| Formula | Space group | Theory | ε$_2$^inter(0.5 eV) | ε$_2$^inter(0.75 eV) | ε$_2$^inter(1 eV) | ε$_2$^inter(1.25 eV) | ε$_2$^inter(1.5 eV) | ε$_2$^inter(2 eV) |
|---|---|---|---|---|---|---|---|---|
| Zn$_3$Au$_2$Ir | Cmmm, #65 | r²SCAN | 68 | 48 | 30 | 25 | 22 | 14 |
| Fe$_3$CaSi$_2$ | P6$_3$/mmc, #194 | r²SCAN | 43 | 19 | 19 | 20 | 17 | 11 |